Simulation summary

According to r²SCAN, intermetallic AuCuSn2 in P3m1, #156 has a length of lattice vector a of 4.256 Å, a unit cell dimension c of 15.87 Å, a mass density of 9.962 g/cm3 and a mean nearest-neighbour (NN) spacing of 2.664 Å. At the PBE level, the cesium iron selenide CsFeSe2 in Immm, #71 (treated as non-magnetic) shows a length of lattice vector a of 5.393 Å, a lattice parameter b of 7.267 Å, a unit cell dimension c of 12.76 Å, a mass density of 4.603 g/cm3 and a mean nearest-neighbour (NN) spacing of 2.602 Å. According to PBE, HfNi2Sb in P63/mmc (+3% biaxial strain in the (11-20) plane) has a length of lattice vector a of 4.281 Å, a unit cell dimension c of 8.516 Å, a mass density of 10.59 g/cm3, a mean nearest-neighbour (NN) spacing of 2.599 Å, a shortest Hf nearest-neighbour distance of 2.717 Å and a longest Hf–X distance (X = first-shell neighbor) of 3.338 Å. According to PBE, the tantalum niobium oxide TaNbO5 in Immm, #71 (under 3 GPa pressure) has a length of lattice vector a of 3.841 Å, a lattice parameter b of 7.738 Å, a unit cell dimension c of 13.09 Å, a mass density of 6.041 g/cm3, a mean nearest-neighbour (NN) spacing of 1.933 Å and a shortest O nearest-neighbour distance of 1.900 Å.